compound, case, theory, remark, result
diamond-structure Ge (Fd-3m) in which In replaces 0.781% of the atoms (N_In = 3.4×10²⁰ cm⁻³), "periodic dopants in charge state q = 0, undoped lattice parameters from r2SCAN, w/o SOC, CB edge taken as Ec(L)", r²SCAN, not checked against measurements, shift of the valence band edge on doping (aligned at the host's cores) 0.078 eV; spectral weight kept by the valence band edge 94 %; share of the valence band edge on In 2.6 %; shift of the conduction band edge on doping (aligned at the host's cores) 0.027 eV; spectral weight kept by the conduction band edge 97 %; share of the conduction band edge on In 0.3 %
"Si3Ge:As (P-4m2, [As] = 3.8×10²⁰ cm⁻³, 3.12% of Ge sites)", "ordered alloy, neutral dopants in a periodic supercell, undoped r2SCAN lattice parameters, without SOC", TASK on r²SCAN geometries, not checked against measurements, shift of the valence band edge on doping (aligned at the host's cores) -0.029 eV; spectral weight kept by the valence band edge 99 %; share of the valence band edge on As 0.6 %; shift of the conduction band edge on doping (aligned at the host's cores) -0.106 eV; spectral weight kept by the conduction band edge 92 %; share of the conduction band edge on As 5.1 %
diamond (Fd-3m) with N on 1.56% of the C sites (2.8×10²¹ cm⁻³), "periodic array of neutral dopants, at the undoped r2SCAN lattice, site symmetry 3m, no spin-orbit coupling", r²SCAN, not checked against measurements, shift of the valence band edge on doping (aligned at the host's cores) -0.033 eV; spectral weight kept by the valence band edge 96 %; share of the valence band edge on N 3.7 %; spin splitting of the valence band edge (minority minus majority) 0.038 eV; shift of the conduction band edge on doping (aligned at the host's cores) -0.089 eV; spectral weight kept by the conduction band edge 81 %
"P-substituted 4H-SiC (P63mc, dopant concentration 3.8×10²⁰ cm⁻³, 0.781% of C positions)", "ordered neutral k-site dopants, 4 Si neighbors, undoped-host lattice (r2SCAN), site sym. 3m, w/o SOC", TASK on r²SCAN geometries, "not checked against measurements; another form is close in energy, and other methods may prefer it", shift of the valence band edge on doping (aligned at the host's cores) -0.003 eV; spectral weight kept by the valence band edge 99 %; share of the valence band edge on P 0.6 %; shift of the conduction band edge on doping (aligned at the host's cores) -0.050 eV; spectral weight kept by the conduction band edge 92 %; share of the conduction band edge on P 1.5 %
diamond-structure Ge (Fd-3m) in which Te replaces 0.781% of the atoms (N_Te = 3.4×10²⁰ cm⁻³), "periodic dopants in charge state q = 0, undoped lattice parameters from r2SCAN, w/o SOC, CB edge taken as Ec(L)", TASK on r²SCAN geometries, not checked against measurements; its carriers are neither clearly free nor bound, shift of the valence band edge on doping (aligned at the host's cores) -0.053 eV; spectral weight kept by the valence band edge 99 %; share of the valence band edge on Te 1.1 %; shift of the conduction band edge on doping (aligned at the host's cores) -0.085 eV; spectral weight kept by the conduction band edge 92 %; share of the conduction band edge on Te 2.0 %
"Sn-substituted 4H-SiC (P63mc, dopant concentration 3.8×10²⁰ cm⁻³, 0.781% of Si positions)", "uncharged dopants in a regular array, each on a hexagonal site next to 4 carbon atoms, r2SCAN lattice as before doping, 3m symmetry at the dopant, SOC ignored", TASK on r²SCAN geometries, "not checked against measurements; another form is close in energy, and other methods may prefer it", shift of the valence band edge on doping (aligned at the host's cores) 0.004 eV; spectral weight kept by the valence band edge 99 %; share of the valence band edge on Sn 0.9 %; shift of the conduction band edge on doping (aligned at the host's cores) 0.004 eV; spectral weight kept by the conduction band edge 99 %; share of the conduction band edge on Sn 0.8 %
diamond-structure Ge (Fd-3m) in which Al replaces 1.85% of the atoms (N_Al = 8.1×10²⁰ cm⁻³), "periodic dopants in charge state q = 0, undoped lattice parameters from r2SCAN, w/o SOC, CB edge taken as Ec(L)", TASK on r²SCAN geometries, not checked against measurements, shift of the valence band edge on doping (aligned at the host's cores) 0.095 eV; spectral weight kept by the valence band edge 97 %; share of the valence band edge on Al 1.6 %; shift of the conduction band edge on doping (aligned at the host's cores) 0.083 eV; spectral weight kept by the conduction band edge 96 %; share of the conduction band edge on Al 0.4 %
diamond-structure Si (Fd-3m) in which B replaces 1.56% of the atoms (N_B = 7.7×10²⁰ cm⁻³), "periodic dopants in the neutral charge state, lattice vectors of the r2SCAN-relaxed undoped host, spin-orbit effects omitted", TASK on r²SCAN geometries, not checked against measurements, shift of the valence band edge on doping (aligned at the host's cores) 0.093 eV; spectral weight kept by the valence band edge 99 %; share of the valence band edge on B 2.3 %; shift of the conduction band edge on doping (aligned at the host's cores) 0.076 eV; spectral weight kept by the conduction band edge 100 %; share of the conduction band edge on B 0.6 %
heavily doped SiGe (F-43m) with 3.7% substitution of Si by Al ([Al] = 8.7×10²⁰ cm⁻³), "ordered alloy, neutral dopants in a periodic supercell, undoped r2SCAN lattice parameters, without SOC", HSE06 on r²SCAN geometries, not checked against measurements, shift of the valence band edge on doping (aligned at the host's cores) 0.166 eV; spectral weight kept by the valence band edge 94 %; share of the valence band edge on Al 2.9 %; shift of the conduction band edge on doping (aligned at the host's cores) 0.060 eV; spectral weight kept by the conduction band edge 99 %; share of the conduction band edge on Al 1.1 %
3C-SiC (F-43m) with Sb on 3.12% of the Si sites (1.5×10²¹ cm⁻³), "periodic array of neutral dopants, at the undoped r2SCAN lattice, no spin-orbit coupling", LAK on r²SCAN geometries, not checked against measurements, shift of the valence band edge on doping (aligned at the host's cores) -0.061 eV; spectral weight kept by the valence band edge 99 %; share of the valence band edge on Sb 1.6 %; shift of the conduction band edge on doping (aligned at the host's cores) -0.127 eV; spectral weight kept by the conduction band edge 99 %; share of the conduction band edge on Sb 8.3 %
β-Ga2O3 (C2/m) with Sc on 1.67% of the Ga sites (6.3×10²⁰ cm⁻³), "periodic array of neutral dopants, site beside 6 O, at the undoped r2SCAN lattice, no spin-orbit coupling", r²SCAN, not checked against measurements, shift of the valence band edge on doping (aligned at the host's cores) -0.007 eV; spectral weight kept by the valence band edge 99 %; share of the valence band edge on Sc 0.1 %; shift of the conduction band edge on doping (aligned at the host's cores) 0.058 eV; spectral weight kept by the conduction band edge 98 %; share of the conduction band edge on Sc 0.3 %
"heavily gallium-doped ZnO (P63mc, 6.25% of the zinc replaced, 2.6×10²¹ dopant atoms/cm³)", "periodic dopants in the neutral charge state, lattice vectors of the r2SCAN-relaxed undoped host, spin-orbit effects omitted", r²SCAN, not checked against measurements, shift of the valence band edge on doping (aligned at the host's cores) -0.036 eV; spectral weight kept by the valence band edge 81 %; share of the valence band edge on Ga 0.1 %; shift of the conduction band edge on doping (aligned at the host's cores) -0.222 eV; spectral weight kept by the conduction band edge 97 %; share of the conduction band edge on Ga 5.9 %
"cubic SiC (3C, F-43m) with 6.25% of the carbon atoms replaced by arsenic (3.0×10²¹ cm⁻³)", "periodic dopants in the neutral charge state, lattice vectors of the r2SCAN-relaxed undoped host, spin-orbit effects omitted", HSE06 on r²SCAN geometries, not checked against measurements, shift of the valence band edge on doping (aligned at the host's cores) 0.150 eV; spectral weight kept by the valence band edge 83 %; share of the valence band edge on As 14 %; shift of the conduction band edge on doping (aligned at the host's cores) -0.283 eV; spectral weight kept by the conduction band edge 98 %; share of the conduction band edge on As 4.2 %
InGaZnO4 (R3m) with Tl on 25% of the In sites (3.1×10²¹ cm⁻³), "crystal with Ga and Zn in separate layers, periodic array of neutral dopants, at the undoped r2SCAN lattice, no spin-orbit coupling", LAK on r²SCAN geometries, not checked against measurements, shift of the valence band edge on doping (aligned at the host's cores) 0.007 eV; spectral weight kept by the valence band edge 99 %; share of the valence band edge on Tl 0.4 %; shift of the conduction band edge on doping (aligned at the host's cores) -0.277 eV; spectral weight kept by the conduction band edge 95 %; share of the conduction band edge on Tl 16 %
β-Ga2O3 (C2/m) with Ce on 2.5% of the Ga sites (9.5×10²⁰ cm⁻³), "periodic array of neutral dopants, site beside 6 O, at the undoped r2SCAN lattice, no spin-orbit coupling", LAK on r²SCAN geometries, "not checked against measurements; dopant states pin the Fermi level, so the carrier count is an estimate", shift of the valence band edge on doping (aligned at the host's cores) -0.003 eV; spectral weight kept by the valence band edge 91 %; share of the valence band edge on Ce 0.4 %; spin splitting of the valence band edge (minority minus majority) 0.000 eV; shift of the conduction band edge on doping (aligned at the host's cores) 0.105 eV; spectral weight kept by the conduction band edge 94 %
GaN (P63mc) with S on 6.25% of the N sites (2.7×10²¹ cm⁻³), "periodic array of neutral dopants, at the undoped r2SCAN lattice, no spin-orbit coupling", r²SCAN, not checked against measurements; its carriers are neither clearly free nor bound, shift of the valence band edge on doping (aligned at the host's cores) -0.034 eV; spectral weight kept by the valence band edge 94 %; share of the valence band edge on S 8.3 %
As-doped 2H-WSe2 (P63/mmc) with 2.08% of Se sites substituted (6.7×10²⁰ cm⁻³), "layered bulk, neutral dopants in a periodic supercell, undoped r2SCAN+rVV10 lattice parameters, without SOC", HSE06 on r²SCAN+rVV10 geometries, not checked against measurements, shift of the valence band edge on doping (aligned at the host's cores) 0.122 eV; spectral weight kept by the valence band edge 95 %; share of the valence band edge on As 3.1 %; shift of the conduction band edge on doping (aligned at the host's cores) 0.032 eV; spectral weight kept by the conduction band edge 99 %; share of the conduction band edge on As 0.2 %
"cubic SiC (3C, F-43m) with 3.7% of the silicon atoms replaced by arsenic (1.8×10²¹ cm⁻³)", "periodic dopants in the neutral charge state, lattice vectors of the r2SCAN-relaxed undoped host, spin-orbit effects omitted", r²SCAN, not checked against measurements, shift of the valence band edge on doping (aligned at the host's cores) -0.062 eV; spectral weight kept by the valence band edge 99 %; share of the valence band edge on As 0.6 %; shift of the conduction band edge on doping (aligned at the host's cores) -0.075 eV; spectral weight kept by the conduction band edge 100 %; share of the conduction band edge on As 4.6 %
"GaN:Be (P6_3mc, N_Be = 9.2×10²⁰ cm⁻³, substitutional on 2.08% of the Ga sublattice)", "periodic dopants in the neutral charge state, lattice vectors of the r2SCAN-relaxed undoped host, spin-orbit effects omitted", r²SCAN, not checked against measurements, shift of the valence band edge on doping (aligned at the host's cores) 0.058 eV; spectral weight kept by the valence band edge 97 %; share of the valence band edge on Be 0.3 %; shift of the conduction band edge on doping (aligned at the host's cores) 0.064 eV; spectral weight kept by the conduction band edge 100 %; share of the conduction band edge on Be 0.3 %
R3m InGaZnO4 with 11.1% of the In atoms replaced by Tl (1.4×10²¹ cm⁻³), "crystalline, separate Ga and Zn layers, periodic dopants (q = 0), undoped r2SCAN cell, w/o SOC", LAK on r²SCAN geometries, not checked against measurements, shift of the valence band edge on doping (aligned at the host's cores) 0.009 eV; spectral weight kept by the valence band edge 100 %; share of the valence band edge on Tl 0.1 %; shift of the conduction band edge on doping (aligned at the host's cores) -0.133 eV; spectral weight kept by the conduction band edge 97 %; share of the conduction band edge on Tl 8.5 %
"Zr-substituted SnO2 (P42/mnm, Sn-site dopant fraction x = 4.17%, N_Zr = 1.1×10²¹ cm⁻³)", "periodic dopants in the neutral charge state, lattice vectors of the r2SCAN-relaxed undoped host, spin-orbit effects omitted", HSE06 on r²SCAN geometries, not checked against measurements, shift of the valence band edge on doping (aligned at the host's cores) 0.003 eV; spectral weight kept by the valence band edge 100 %; share of the valence band edge on Zr 0.0 %; shift of the conduction band edge on doping (aligned at the host's cores) 0.187 eV; spectral weight kept by the conduction band edge 94 %; share of the conduction band edge on Zr 0.5 %
"heavily boron-doped ZnO (P63mc, 6.25% of the zinc replaced, 2.6×10²¹ dopant atoms/cm³)", "periodic dopants in the neutral charge state, lattice vectors of the r2SCAN-relaxed undoped host, spin-orbit effects omitted", HSE06 on r²SCAN geometries, not checked against measurements, shift of the valence band edge on doping (aligned at the host's cores) -0.064 eV; spectral weight kept by the valence band edge 72 %; share of the valence band edge on B 0.0 %; shift of the conduction band edge on doping (aligned at the host's cores) -0.488 eV; spectral weight kept by the conduction band edge 89 %; share of the conduction band edge on B 2.9 %
heavily doped InAs (F-43m) with 3.12% substitution of As by S ([S] = 5.6×10²⁰ cm⁻³), "regular array of uncharged dopant atoms, r2SCAN+rVV10-optimized cell of the undoped host, spin-orbit effects omitted", r²SCAN, not checked against measurements, shift of the valence band edge on doping (aligned at the host's cores) -0.070 eV; spectral weight kept by the valence band edge 97 %; share of the valence band edge on S 1.1 %; shift of the conduction band edge on doping (aligned at the host's cores) -0.099 eV; spectral weight kept by the conduction band edge 98 %; share of the conduction band edge on S 1.4 %
3C-SiC (F-43m) with B on 3.12% of the Si sites (1.5×10²¹ cm⁻³), "periodic array of neutral dopants, at the undoped r2SCAN lattice, no spin-orbit coupling", HSE06 on r²SCAN geometries, not checked against measurements, shift of the valence band edge on doping (aligned at the host's cores) 0.194 eV; spectral weight kept by the valence band edge 98 %; share of the valence band edge on B 1.5 %; shift of the conduction band edge on doping (aligned at the host's cores) 0.136 eV; spectral weight kept by the conduction band edge 100 %; share of the conduction band edge on B 0.4 %